DFT results

alpha-Zr (space group P63/mmc), (11-20) surface, 6.5 Å film by PET-OMAD-S (machine-learned potential) → γ_surf 1.78 J m⁻² [experimental value: Zr (α (hcp), P63/mmc): mean surface energy 1.9 J/m²]
rock-salt thallium bromide(001) surface (space group Fm3̄m), 6.8 Å thick film by SevenNet-l3i5 (machine-learned potential) → γ_surf 0.05 J m⁻²
HgZnSSe (space group R3m), (11-20) surface, 4.1 Å film by PBEsol → γ_surf 0.25 J m⁻²
MnP-type platinum silicide(001) surface, 6.0 Å thick film by PBE → γ_surf 1.41 J m⁻²
AgSe (space group F-43m), (110) surface, 8.4 Å film by PBE → γ_surf 0.24 J m⁻²
CrB-type YSi (space group Cmcm), (100) surface, 8.6 Å film by PBE → γ_surf 1.61 J m⁻²
scandium oxide(101̄1) surface (space group R3̄c), 6.6 Å thick film by rigid-ion Morse (force field) (remark: doubtful) → γ_surf 1.96 J m⁻²
Mn₂CoO₃(001) surface (space group Immm), 13.4 Å thick film by rigid-ion Morse (force field) → γ_surf 1.71 J m⁻²
Au2AgSn (space group P-6m2), (11-20) surface, 6.3 Å film by PET-OMat-S (machine-learned potential) → γ_surf 0.56 J m⁻²
LaNi₂Si(112̄0) surface (space group R3̄m), 8.0 Å thick film by PET-MAD-S 1.6 (machine-learned potential) → γ_surf 1.52 J m⁻²
ordered Ga₀.₈Al₀.₂P₀.₄As₀.₆(112̄0) surface (space group R3m), 7.9 Å thick film by PBEsol → γ_surf 0.75 J m⁻²
hcp silver(0001) surface, 18.8 Å thick film by LDA (remark: doubtful: it includes the strain energy of another functional's geometry) → γ_surf 1.15 J m⁻² [experimental value: Ag (Fm-3m): mean surface energy 1.14 J/m² (crystal-vapor)]
Rh₂CdPb₃(110) surface (space group Fmm2), 5.0 Å thick film by MACE-MPA-0 (machine-learned potential) → γ_surf 0.59 J m⁻²
D022 titanium trialuminide(100) surface (space group I4/mmm), 3.8 Å thick film by EAM (force field) → γ_surf 1.05 J m⁻²
rutile GeO2 (space group P42/mnm), (101) surface, 4.8 Å film by PET-OMAD-S (machine-learned potential) → γ_surf 1.06 J m⁻²
TiNbCu₄(110) surface (space group Amm2), 5.7 Å thick film by PET-OMAD-S (machine-learned potential) → γ_surf 2.09 J m⁻²
aluminum nitride(101̄0) surface, 8.1 Å thick film by PET-OMAD-S (machine-learned potential) → γ_surf 2.23 J m⁻²
gold monoselenide(010) surface (space group C2/m), 7.5 Å thick film by r²SCAN (remark: doubtful: it includes the strain energy of another functional's geometry) → γ_surf 0.83 J m⁻²
MoRu(112̄0) surface (space group P6̄m2), 9.6 Å thick film by rVV10 (remark: doubtful: it includes the strain energy of another functional's geometry) → γ_surf 2.85 J m⁻²
Si₂CGe(112̄0) surface (space group P3m1), 10.4 Å thick film by PBE → γ_surf 0.07 J m⁻²
NiCuAl(112̄0) surface (space group P3m1), 5.3 Å thick film by r²SCAN (remark: doubtful: it includes the strain energy of another functional's geometry) → γ_surf 1.78 J m⁻²
PtPdSi₂(010) surface (space group Pmn2₁), 11.1 Å thick film by PBEsol → γ_surf 1.79 J m⁻²
ordered SrHf₀.₅Ti₀.₅O₃(100) surface (space group I4/m), 8.4 Å thick film by PBE (remark: doubtful: it includes the strain energy of another functional's geometry) → γ_surf 1.09 J m⁻²
GeSiO4 (space group P-421m), (100) surface, 8.5 Å film by r²SCAN (remark: doubtful: it includes the strain energy of another functional's geometry) → γ_surf 1.26 J m⁻²